At the r²SCAN+rVV10 with HSE06 band edges level, tin selenide (100) [Pnma]/germanium(111) shows a valence offset (film less substrate) of -0.833 eV and a conduction offset (film less substrate) of -0.521 eV.
At the r²SCAN+rVV10 with HSE06 band edges level, P42/nmc HfO2(100) on P63/mmc InSe(0001), fit 2 shows a valence offset (film less substrate) of -1.15 eV and a conduction offset (film less substrate) of 4.03 eV.
At the r²SCAN+rVV10 with HSE06 band edges level, zinc selenide (110)/lanthanum disilicate (011) shows a valence offset (film less substrate) of 1.76 eV and a conduction offset (film less substrate) of -2.85 eV.
At the r²SCAN+rVV10 with HSE06 band edges level, strontium fluoride (111)/CsS(101), coincidence cell 4 shows a valence offset (film less substrate) of -3.91 eV and a conduction offset (film less substrate) of 2.45 eV.